First-principles data

| Crystal | Space group | System | Method | Remark | Result |
|---|---|---|---|---|---|
| tetragonal AlGa9Mg2 | P4/mmm | Ga-site Si (Si_Ga) (site 1 of 4), 1 in 18 | GAM | doubtful: it relaxed to a cell whose proportions differ from the given one's by over 8% | density of states within about 0.4 eV of the Fermi level 0.357 states/eV per atom |
| GeSi2 | I41/amd | (100) surface, 7.8 Å film, hydrogen-capped | DFT-LDA | - | ionization potential 4.51 eV |
| monoclinic barium gallate | Cc | Ga-site Al (Al_Ga) (site 1 of 2), 1 in 8 | SevenNet-0 (machine-learned potential) | - | substitution energy -2.78 eV |
| tetragonal WNbCu6Te8 | P-4m2 | neutral Cu on the Te site (Cu_Te) (next to 3 Cu and 1 W), 32-atom cell | r²SCAN | - | mean outward shift of the defect site's first shell of neighbours -0.178 Å; largest shift of a host atom 0.228 Å |
| tetragonal ZnCaBa | P4/nmm | Zn-site Ag (Ag_Zn), 1 in 8 | GGA-PBEsol | - | substitution energy -0.11 eV |
| monoclinic Al3Pt2 | C2/m | - | HISS | - | theoretical band gap 0.00 eV |
| cubic Ga12PtY4 | Im-3m | - | BEEF-vdW | - | density of states within about 0.4 eV of the Fermi level 0.256 states/eV per atom |
| orthorhombic PdLi2Au4 | Immm | - | r²SCAN | - | bulk modulus 107 GPa |
| orthorhombic CdZn2MgO4 | Pmmm | - | GGA-PBEsol | - | transverse speed of sound in a polycrystal 3.295 km/s; elastic Debye temperature 500.7 K |
| rhombohedral Pt2CoIrLa6 | R3 | neutral La on the Pt site (La_Pt) (next to 1 Ir and 6 La), 30-atom cell, from the pure elements | SevenNet-l3i5 (machine-learned potential) | - | formation energy 3.28 eV |
| Ti3Ir4In | P4/mmm | Ge substituting for In, 1 in 4 | DFT-LDA | doubtful: it includes the strain energy of another functional's geometry | substitution energy -0.39 eV |
| B2 AlPd | - | Al-site Cu (Cu_Al), 1 in 16 | GGA-PBEsol | doubtful | substitution energy 0.84 eV |
| triclinic InNi3RuSi7 | P1 | close pair | HSE | doubtful: it includes the strain energy of another functional's geometry | interaction energy of the pair (negative for attraction) -0.220 eV |
| Hf3Zr2S4Se6 | Cm | sheet, 2 layers | EV93 | - | ionization potential 5.48 eV |
| trigonal IrHf6Sb2 | P31m | Sb-site Pb (Pb_Sb), 1 in 6 | optB88-vdW | - | density of states within about 0.4 eV of the Fermi level 0.706 states/eV per atom |
| Rh2CuAl8 | C2/m | Ge substituting for Al (13-fold site), 1 in 24 | r²SCAN | - | substitution energy 0.57 eV |